Computed values

r²SCAN+rVV10 gives orthorhombic Sb(BF4)F4 [Cmcm, no. 63] a density of 3.69 g/cc, an energy above the convex hull of competing phases of 37 meV atom⁻¹ and an atomization energy per atom of 4.25 eV atom⁻¹.

r²SCAN+rVV10 predicts that monoclinic CuCoIn2Se5 [Pm, no. 6] has a volume of 24.0 Å^3/atom.

r2SCAN predicts that orthorhombic Re5Tc4Ge [Amm2, no. 38] (remark: with spin-orbit coupling) has an energy above the convex hull of competing phases of 41 meV atom⁻¹.

r2SCAN predicts that Th3SeS2 [P-3m1] has a bulk modulus of 116 GPa.

r2SCAN predicts that cubic Ti3Se [Pm-3n, no. 223] has a volume of 15.7 Å^3/atom.

r²SCAN+rVV10 predicts that NaZnBi [P4/nmm] has a density of 6.51 g/cc, an energy above the convex hull of competing phases of 12 meV atom⁻¹, an atomization energy per atom of 2.05 eV atom⁻¹ and a total DOS at the Fermi energy of 0.11 per eV per atom.

r²SCAN+rVV10 predicts that the (21-30) surface of hexagonal TiVTe2 [P6_3/mmc, no. 194] (remark: perhaps lowered by a distortion) has a surface energy per unit area of 0.96 J m-2.

HSE06 gives tetragonal LiMnAs [P4/nmm, no. 129] a theoretical Eg (direct) of 1.94 eV.

r²SCAN+U predicts that triclinic LaNiInRuO6 [P-1, no. 2] has a theoretical Eg (direct) of 0.72 eV.

r2SCAN predicts that monoclinic Rb3MgInSn3 [P2_1/m, no. 11] (spin polarization neglected) has a volume of 42.8 Å^3/atom.

r²SCAN+rVV10 gives monoclinic GeSi2P4 [C2/m, no. 12] a formation energy of -0.10 eV atom⁻¹.

r2SCAN predicts that trigonal La4O5 [P-3m1, no. 164] (remark: the magnetic order is undecided) has a maximum atomic magnetic moment μ_max of 0.16 μB, a spontaneous magnetization of 0.00 T and an absolute DOS spin polarization at EF of 37 %.

HSE06 predicts that orthorhombic CeLu2MgN4 [Cmmm, no. 65] has a theoretical VBM–CBM gap of 1.84 eV.

r²SCAN+U gives monoclinic AgCo2O4 [Cm, no. 8] a formation energy of -0.88 eV atom⁻¹.

r2SCAN gives monoclinic aluminium metaborate (AlB3O6) [C2/c, no. 15] a density of 3.54 g/cc, an energy above the convex hull of competing phases of 99 meV atom⁻¹ and an atomization energy per atom of 6.58 eV atom⁻¹.

r²SCAN+U+rVV10 gives triclinic BiNi2AlO6 [P-1, no. 2] a theoretical Eg (direct) of 0.58 eV.